Formula & System & Theory & Remark & Result \\
\hline
gas-phase reaction MoOF4 + SiH3OH → Mo(OSiH3)(OH)F4 & second reactant: a molecular model of a lone silanol, in its smallest model; surface modeled: silica & r2SCAN-D4//ωB97X-D3(BJ) (ωB97X-V for some structures) & not checked against measurements & Δ‡H at 298 K (singlet PES, referenced to separated reactants) 61.6 kJ/mol \\
protonolysis channel of the gas-phase MoF$_6$ + HN(CH$_3$)$_2$ reaction leading to Mo(N(CH$_3$)$_2$)F$_5$ + HF & - & PBE0-D3(BJ)//ωB97X-D3(BJ) & the same calculation in ωB97M-V missed its lab check on activation energies & Δ‡H at 298 K (singlet PES, referenced to separated reactants) 45.6 kJ/mol \\
gas-phase reaction HfCpCl3 + SiH3OH → Hf(OSiH3)Cl3 + CpH & second reactant: a molecular model of a lone silanol, in its smallest model; surface modeled: silica & r2SCAN-D4//ωB97X-D3(BJ) & not checked against measurements & Δ‡H at 298 K (singlet PES, referenced to separated reactants) 45.5 kJ/mol \\
gas-phase reaction Al(EtCp)(CH3)2 → Al(CH3)3 + cyclo[C(CH2)CHCHCHCH] & - & RPBE//PBE0-D3(BJ) & the same calculation in ωB97M-V missed its lab check on main-group barriers; a bond opens before this saddle, over an unknown barrier & enthalpy barrier at 298 K for one step 160.7 kJ/mol \\
gas-phase reaction HfCp(NMe2)3 + H2O → HfCp(NMe2)2(OH) + HNMe2 & - & CCSD(T)//PBE0-D3(BJ) & not checked against measurements; the reactants first form a complex; the barrier from the reactants' complex may be much higher & one-step activation enthalpy at 298 K relative to the separated reactants -9.7 kJ/mol \\
gas-phase reaction Al(C2H5)2(CH3O) → AlH(C2H5)(CH3O) + C2H4 & - & RPBE//PBE0-D3(BJ) & the same calculation in ωB97M-V missed its lab check on main-group barriers & enthalpy barrier at 298 K for one step 136.4 kJ/mol \\
gas-phase reaction Rh(OAc)3 + H2 → RhH(OAc)2 + AcOH & - & CCSD(T)//PBE0-D3(BJ) & not checked against measurements; oxidative addition wasn't searched & one-step activation enthalpy at 298 K relative to the separated reactants 75.9 kJ/mol \\
gas-phase reaction Ge(nBu)Cl3 → GeHCl3 + C4H8 & C4H8: 1-butene & PBE0-D3(BJ) & not checked against measurements & one-step enthalpic barrier at 298 K 314.8 kJ/mol; activation entropy ΔS‡ at T = 298 K and p = 1 bar for a single step -10 J/(mol K) \\
gas-phase reaction GeI4 + H2S → GeI3(SH) + HI & - & PBE0-D3(BJ) & not checked against measurements; the barrier from the reactants' complex may be much higher & one-step activation enthalpy at 298 K relative to the separated reactants 110.5 kJ/mol; S(TS) − ΣS(separated reactants) at 298 K and 1 bar, one step -136 J/(mol K) \\
vapor-phase conversion of Ru(CO)$_4$ into RuH(NH$_2$)(CO)$_4$ via NH$_3$ oxidative addition & - & ωB97M-V//ωB97X-D3(BJ) & this method missed its lab check on activation energies & Δ‡H at 298 K (singlet PES, referenced to separated reactants) 72.9 kJ/mol \\
gas-phase reaction Zr(CH3O)(MeCp)2(CH3) → Zr(cyclo[C(CH2)CHCHCHCH])(MeCp)(CH3) + CH3OH & - & ωB97M-V//PBE0-D3(BJ) & this method missed its lab check on main-group barriers; the saddle lies below the separated products & enthalpy barrier at 298 K for one step 190.4 kJ/mol \\
gas-phase reaction Sn(OMe)4 + H2S → Sn(OMe)3(SH) + MeOH & - & ωB97M-V//PBE0-D3(BJ) & not checked against measurements; the reactants first form a complex; the barrier from the reactants' complex may be much higher & one-step activation enthalpy at 298 K relative to the separated reactants -1.6 kJ/mol; Gibbs free energy of activation at 298 K and 1 bar (one step, relative to separated reactants) 47 kJ/mol; Gibbs free energy of activation at 500 K and 1 bar (one step, relative to separated reactants) 79 kJ/mol; Gibbs free energy of activation at 700 K and 1 bar (one step, relative to separated reactants) 111 kJ/mol \\
bimolecular gas-phase exchange MoO$_2$Br$_2$ + SiCl$_4$ → MoO$_2$BrCl + SiBrCl$_3$ & - & PBE0-D3(BJ)//ωB97X-D3(BJ) & not checked against measurements & Δ‡H at 298 K (singlet PES, referenced to separated reactants) 118.9 kJ/mol \\
gas-phase reaction Li(NEt2) → LiH + EtN=CHMe & - & ωB97M(2)//PBE0-D3(BJ) & not checked against measurements; the saddle lies below the separated products & one-step enthalpic barrier at 298 K 89.1 kJ/mol \\
gas-phase reaction InH3 → InH + H2 & - & ωB97M-V//PBE0-D3(BJ) & not checked against measurements & one-step enthalpic barrier at 298 K 230.2 kJ/mol; Gibbs free energy of activation at 298 K and 1 bar (one step) 226 kJ/mol; Gibbs free energy of activation at 500 K and 1 bar (one step) 223 kJ/mol; Gibbs free energy of activation at 700 K and 1 bar (one step) 221 kJ/mol \\
gas-phase reaction GeMe3(tBu) → GeHMe3 + Me2C=CH2 & - & ωB97M(2)//PBE0-D3(BJ) & not checked against measurements & one-step enthalpic barrier at 298 K 406.7 kJ/mol \\